Calculated properties

1. InGaZnO4 in a low-density amorphous state at 4.75 g/cm³, O atom (bonded to 1 In and 2 Ga; 3.20 Å from the defect) at interstitial H (charge -1; as H on metal; nearest metals Ga at 1.5 Å, In at 3.0 Å, Ga at 3.2 Å, Ga at 3.4 Å and Ga at 3.5 Å): r2SCAN (remark: not checked against measurements; a learned potential made the glass; usually not the lowest form at this charge; without the cell's charged background, about 0.2 eV higher per unit of positive charge; with the core hole its sign may differ) initial-state O 1s binding-energy shift (relative to its element's mean in the defect-free film) 0.06 eV, initial-state O 1s binding-energy shift (relative to the same atom without the defect) -0.11 eV